Q: What does GGA-PBEsol give for the (110) surface of TiNbSi4 (F222) (6.2 Å film)?
A: The E$_{surf}$ is 2.7 J m⁻².

Q: What does SevenNet-0 (machine-learned potential) give for the (100) surface of MoAl4 (I4/m) (9.8 Å film)?
A: The E$_{surf}$ is 1.4 J m⁻².

Q: What does HSE12s give for the (10$\bar{1}$0) surface of CoPt$_2$Ni$_3$ (#164) (9.1 Å film) (remark: doubtful: it includes the strain energy of another functional's geometry)?
A: The E$_{surf}$ is 1.6 J m⁻².

Task: estimate the SevenNet-0 (machine-learned potential) result for the (100) surface of Re$_3$Ru (#44) (8.2 Å film).
Answer: E$_{surf}$ 3.1 J m⁻²

Q: What does HISS give for the Pd₂CeSi₂(100) surface (I4/mmm, tetragonal) (4.1-Å-thick slab) (remark: doubtful: it includes the strain energy of another functional's geometry)?
A: The E$_{surf}$ is 1.5 J m⁻².

Q: What does HSE06 give for the (0001) surface of BaMg$_3$ (#194) (5.4 Å film) (remark: doubtful: it includes the strain energy of another functional's geometry)?
A: The E$_{surf}$ is 0.5 J m⁻².

Q: What does GGA-PBEsol give for the (101) surface of Ti$_3$MoCo$_2$ (#123) (11.4 Å film)?
A: The E$_{surf}$ is 2.8 J m⁻².

Task: estimate the HSE06 result for the (11$\bar{2}$0) surface of IrB (#187) (7.5 Å film) (remark: doubtful: it includes the strain energy of another functional's geometry).
Answer: E$_{surf}$ 2.4 J m⁻²

Task: estimate the PET-OMAD-S (machine-learned potential) result for the (11-20) surface of La2AuZnSi2 (P-6m2) (10.6 Å film).
Answer: E$_{surf}$ 1.1 J m⁻²

Q: What does HISS give for the (110) surface of antifluorite Mg2Ge (Fm-3m) (9.0 Å film) (remark: doubtful: it includes the strain energy of another functional's geometry)?
A: The E$_{surf}$ is 0.8 J m⁻².

Task: estimate the HISS+SOC result for the (100) surface of Ni$_2$GaGe$_2$ (#59) (6.0 Å film) (remark: doubtful: it includes the strain energy of another functional's geometry).
Answer: E$_{surf}$ 1.1 J m⁻²

Q: What does PET-OMat-S (machine-learned potential) give for the (11-20) surface of RuPt (R-3m) (8.1 Å film)?
A: The E$_{surf}$ is 2.4 J m⁻².